Calculated properties

* clean Mo(110), inhibitor layer of 1-octanethiol (bound by OctSH → C8H17S* + ½ H2), 1.54 nm² cell: rev-vdW-DF2//r2SCAN+rVV10 (remark: r2SCAN+rVV10 missed its lab check on layers' densities and losses) reaction energy per added molecule (from 3.9 to 4.6 per nm²) -2.43 eV, reaction energy per added molecule (from 4.6 to 5.2 per nm²) -2.36 eV, reaction energy per added molecule (from 5.2 to 5.9 per nm²) -2.80 eV, reaction energy per added molecule (from 5.9 to 6.5 per nm²) 0.65 eV
* clean Co(0001), inhibitor layer of acetic acid (bound by AcOH → C2H3O2* + ½ H2), 1.47 nm² cell: RPBE//r2SCAN+rVV10 (remark: r2SCAN+rVV10 missed its lab check on layers' densities and losses) reaction energy per added molecule (from 4.8 to 5.4 per nm²) 0.24 eV, reaction energy per added molecule (from 5.4 to 6.1 per nm²) 0.83 eV, reaction energy per added molecule (from 6.1 to 6.8 per nm²) 1.75 eV, reaction energy per added molecule (from 6.8 to 7.5 per nm²) 2.21 eV
* amorphous TiO2 with 4.1 OH per nm², inhibitor layer of pyridine (bound by pyridine + H* → C5H6N*), 1.46 nm² cell: r2SCAN+rVV10 (remark: this method missed its lab check on layers' densities and losses; one more molecule would fit; one patch of a glass that a learned potential made) reaction energy per added molecule (from 0.7 to 1.4 per nm²) -1.05 eV, reaction energy per added molecule (from 1.4 to 2 per nm²) -0.78 eV
* bare Cu(111), inhibitor layer of N,N-dimethylaniline (bound by PhNMe2 → C8H10N* + ½ H2), 1.48 nm² cell: r2SCAN+rVV10 (remark: this method missed its lab check on layers' densities and losses; the full layer is unfavourable at 200 °C and 100 Pa; this layer may not form) reaction energy per added molecule (from 1.3 to 2 per nm²) -0.10 eV, reaction energy per added molecule (from 2 to 2.7 per nm²) 0.32 eV